First-principles data

With HSE, we obtain for Se incorporated on the N sublattice in beta-silicon nitride (P6$_3$/m, no. 176) (on N bonded to 3 Si at 1.73 Å on average, magnetization 0 μB per cell at charge +1 and 1 μB per cell at charge 0, not the lowest-energy form at charge +1) (remark: one charge is never the lowest (negative U); such values missed their lab check) a relaxation energy in charge state +1, from the equilibrium geometry of charge state 0 of 2.53 eV. Calculations on Be incorporated on the Si sublattice in quartz (silicon dioxide) (P3$_2$21, no. 154) (spin-polarized, total moment 1 μB at charge state +1 and 0 μB at charge state 0) with DD-r2SCAN (remark: the same atoms are lower as another defect; the spin is unsure; such values missed their lab check) yield a relaxation energy in charge state +1, from the equilibrium geometry of charge state 0 of 1.58 eV, a Huang–Rhys factor in charge state +1, starting from the geometry of charge state 0 of 35, an effective phonon energy ħΩ in charge state +1, along the +1/0 configuration coordinate of 39 meV, a relaxation energy in charge state 0, from the equilibrium geometry of charge state +1 of 1.78 eV, a Huang–Rhys factor in charge state 0, starting from the geometry of charge state +1 of 35 and an effective phonon energy ħΩ in charge state 0, along the +1/0 configuration coordinate of 44 meV. With HSE, we obtain for Li on Zn's site in InGaZnO4 (P2/m) (with its cations ordered, net spin 1 μB at charge 0 and 0 μB at charge -1) (remark: from an extrapolated curve; such values missed their lab check) a relaxation energy in charge state 0, from the equilibrium geometry of charge state -1 of 1.25 eV and a Huang–Rhys factor in charge state 0, starting from the geometry of charge state -1 of 45. Calculations on Sc on Si's site in diamond cubic Si (Fd-3m) (net spin 1 μB at charge 0 and 0 μB at charge -1) with DD-r2SCAN (remark: from an extrapolated curve; such values missed their lab check) yield a relaxation energy in charge state 0, from the equilibrium geometry of charge state -1 of 0.23 eV and a Huang–Rhys factor in charge state 0, starting from the geometry of charge state -1 of 18. With HSE, we obtain for interstitial W in 4H-SiC (P63mc) (net spin 0 μB at charge +2 and 1 μB at charge +1) (remark: such values missed their lab check) a relaxation energy in charge state +2, from the equilibrium geometry of charge state +1 of 0.43 eV, a Huang–Rhys factor in charge state +2, starting from the geometry of charge state +1 of 16, an effective phonon energy ħΩ in charge state +2, along the +2/+1 configuration coordinate of 23 meV, a relaxation energy in charge state +1, from the equilibrium geometry of charge state +2 of 0.46 eV, a Huang–Rhys factor in charge state +1, starting from the geometry of charge state +2 of 13 and an effective phonon energy ħΩ in charge state +1, along the +2/+1 configuration coordinate of 29 meV. With HSE, we obtain for Sr on Hf's site in monoclinic HfO2 (P21/c) (net spin 0 μB at charge 0 and 1 μB at charge -1, in a metastable form at charge -1) (remark: one charge is never the lowest (negative U); such values missed their lab check) a relaxation energy in charge state -1, from the equilibrium geometry of charge state 0 of 4.07 eV. Calculations on Ir incorporated on the Al sublattice in corundum (aluminum oxide) (spin-polarized, total moment 2 μB at charge state -2 and 1 μB at charge state -3) with DD-r2SCAN (remark: one charge is never the lowest (negative U); the spin is unsure; from an extrapolated curve; such values missed their lab check) yield a relaxation energy in charge state -3, from the equilibrium geometry of charge state -2 of 3.12 eV. Calculations on Si on Ga's site next to a vacancy of N in wurtzite GaN (P63mc) (net spin 1 μB at charge +3 and 0 μB at charge +2, in a metastable form at charge +2) with DD-r2SCAN (remark: one charge is never the lowest (negative U); the pair isn't bound at some charges; such values missed their lab check) yield a relaxation energy in charge state +3, from the equilibrium geometry of charge state +2 of 0.93 eV, a Huang–Rhys factor in charge state +3, starting from the geometry of charge state +2 of 37, an effective phonon energy ħΩ in charge state +3, along the +3/+2 configuration coordinate of 22 meV, a relaxation energy in charge state +2, from the equilibrium geometry of charge state +3 of 1.02 eV, a Huang–Rhys factor in charge state +2, starting from the geometry of charge state +3 of 37 and an effective phonon energy ħΩ in charge state +2, along the +3/+2 configuration coordinate of 25 meV.